Computed values

With optB88-vdW//rev-vdW-DF2, we obtain for titanium disilicide(011) surface (Fddd, orthorhombic) (outer planes as cut: Si2/Si2/Ti2/Si2 at depths of 0.0/1.0/2.0/3.0 Å, axes: 4.8 × 8.3 × 8.5 Å) (remark: not checked against measurements; in this method the crystal is unstable against its neighbouring phases) a surface energy per unit area (at mid-range chemical potentials) of 1.94 J m-2.
With DFT (LDA), we obtain for tetragonal (P42/nmc) Hf0.5Zr0.5O2 with Sn on 6.25% of the cation sites and uncompensated vacancies on 3.12% of the O sites (stress-free, one quasi-random Hf15Zr15Sn2O62 cell) (remark: not checked against measurements) a direction-averaged optical permittivity of 5.57.
With DD-PBE0 on HSE06 geometries, we obtain for a Ga-site vacancy in monoclinic gallium sesquioxide (charge +1, spin 1, on the Ga site with 4 O at a mean 1.84 Å, about C1 symmetry, nucleus: Ga with 5 O at 1.88 to 2.05 Å, part of the defect, 3.5 Å from the atom with the most spin) (remark: a lower, rearranged state exists; the state is in doubt) a ⁶⁹Ga quadrupole coupling constant of -26.1 MHz and a Voronoi spin population of the atom of -0.002 electrons.
Calculations on gaseous TaO(OH)3⁻ (doublet, anion of: trihydroxooxotantalum) with ωB97X-D3(BJ) (remark: the ion is at best metastable) yield a Hirshfeld atomic charge of Ta of 0.45 e, a Hirshfeld (stockholder) charge of the terminal O directly attached to the central Ta of -0.55 e, a Hirshfeld partial charge of each hydroxide ligand of -0.29 e, a Hirshfeld ρ_s(Ta) of 0.81, a Hirshfeld spin population of the monatomic O ligand on the central Ta of 0.03 and a Hirshfeld N_α − N_β for each hydroxo ligand of 0.06.
With optB88-vdW//rev-vdW-DF2, we obtain for the reaction chd* → cyclo[CH2CHCHCHCHCH]* + H* on Al-terminated RuAl(100) (chd: 1,3-cyclohexadiene) (remark: not checked against measurements) a reaction energy for separately adsorbed reactants and products of 0.06 eV.
Calculations on the band of the antisymmetric C-H stretch of CH3 bonded to N (the higher in wavenumber of 2 such; one mode per cell) at the reacting site before the step O-H* + O-SiMe2(NMe2)* → (O)2SiMe2* + HNMe2 (earlier: SiMe2(NMe2)2 binds at O-H and loses NMe2 as HNMe2) on OH-terminated amorphous SiO2 (4.1 OH nm⁻²) (1.5 nm² cell) with DFT-PBEsol (remark: such values missed their lab check in r2SCAN+rVV10; one small patch, and a learned potential made the glass) yield a band position (harmonic approximation) of 3040 cm⁻¹.
Calculations on the Si-N cleavage reaction in the SiN_x wet etch by aqueous H3PO4 (model cluster Si(NH2)3-NH2) (3 further explicit waters, etchant at 1 mol/L, associative path) with LC-ωPBE-D3(BJ)/SMD//B3LYP-D4 (remark: this method missed its lab check) yield a G_rel of the reactant complex (RC) at 25 °C, with the infinitely separated reactants set to zero of -19.2 kJ mol⁻¹, a ΔG_TS1 referenced to the separate reactants (Si–O bond making and H transfer, T = 25 °C) of -2.1 kJ mol⁻¹, a ΔG(INT1, adduct) at 25 °C relative to separated reactants of -91.4 kJ mol⁻¹, a relative Gibbs energy of the adduct INT2 (25 °C, separated reactants as zero) of -91.0 kJ mol⁻¹, a TS2 free energy vs. free reactants (2 H transfers, 25 °C) of -63.3 kJ mol⁻¹ and a ΔG(separated reactants → adduct IM3) at 25 °C of -74.7 kJ mol⁻¹.
Calculations on H interstitial in a metal–insulator–metal stack of amorphous HfO2 with Pt(111) electrodes (8.9 Å from the electrode's outer plane at interface 1, in the amorphous HfO2, 9.9×10¹³ per cm²) with DFT-r2SCAN (remark: one site in one model) yield a Bader electron transfer from the defect to the electrode of 0.44, a net Bader charge of the H atom of 0.58 e and a d_min of the H atom (bond to O) of 0.970 Å.
Calculations on gaseous Nb(OH)2⁺ (triplet, cation of: dihydroxoniobium) with ωB97M-V//ωB97X-D3(BJ) (remark: the singlet is spin-contaminated, so the true gap is probably about twice this) yield a relative electronic energy of the singlet (triplet = 0) of 0.34 eV.
Calculations on RuO4 adsorbed on a full inhibitor layer of C6H6 (bound by C6H6 → C6H6*; 2.5 per nm²), less one molecule per cell, on clean Ru(0001) (1.57 nm² cell, gas at 10 Pa) with transition-state theory on rev-vdW-DF2//r2SCAN+rVV10 (remark: not checked against measurements; with estimated vibrations) yield a log10 of the fractional coverage of physisorbed or chemisorbed intact molecules in equilibrium with the gas at 250 °C, not counting reactions of 0.0.
Calculations on As on O's site in monoclinic HfO2 (P21/c) (charge +2, spin 1/2, on the O site with 3 Hf at a mean 2.08 Å, about C1 symmetry, nucleus: O with 4 Hf at 2.13 to 2.28 Å, 2.79 Å from the atom with the most spin) with r2SCAN on HSE06 geometries (remark: this charge is never the stable one) yield an oxygen-17 quadrupole coupling constant (QCC) of 0.63 MHz and a Voronoi spin population of the atom of 0.047 electrons.
With DFT-r2SCAN, we obtain for the coherent twin boundary on (111) in Ge (Fd-3m) (with 10×10²⁰ free holes per cm³) (remark: not checked against measurements) a fault energy per unit area of 33.8 mJ/m².
Calculations on GaN (P63mc) with Be on 6.25% of the Ga sites (2.7×10²¹ cm⁻³) (periodic array of neutral dopants, at the undoped r2SCAN lattice, no spin-orbit coupling) with DFT-r2SCAN (remark: the same calculation in HSE06 missed its lab check) yield a shift of the absorption onset to higher energy on adding as many holes to the rigid bands of the undoped host of 0.492 eV, a m_opt (pristine host, rigid-band model, equal hole density) of 1.44 m_e and an unscreened intraband plasma energy ħω_p of the dopant-free host with the Fermi level rigidly shifted to the same hole density of 1.62 eV.
Calculations on loss of one Cl atom from adsorbed MoCl2 to the surface, forming MoCl* and Cl*, on Si-terminated MoSi2(112) in the tetragonal phase with harmonic transition-state theory on rev-vdW-DF2 (remark: this method missed its lab check on barriers) yield a log10 k_fwd (s⁻¹) at 200 °C of 5.4, a log10 k_fwd (s⁻¹) at 300 °C of 6.7, a log10 k_fwd (s⁻¹) at 400 °C of 7.7 and a log10(k_rev/s⁻¹) at 300 °C, per site at unit coverages of 4.4.
Calculations on the adsorbed product of the step MoCl5 → MoCl4* + Cl* on clean Rh(111) (coverage 1.01 per nm²) with r2SCAN on r2SCAN+rVV10 geometries (remark: the product may have lower forms) yield an electron work function (EWF) with adsorbate of 4.99 eV.
Calculations on the reaction cyclo[CCCH(O)CCHCH]* → CCHCHCCCHO* on Mo(111) with r2SCAN+rVV10//rev-vdW-DF2 (remark: the same calculation in rev-vdW-DF2 missed its lab check) yield an activation energy from the adsorbed reactant of 0.20 eV.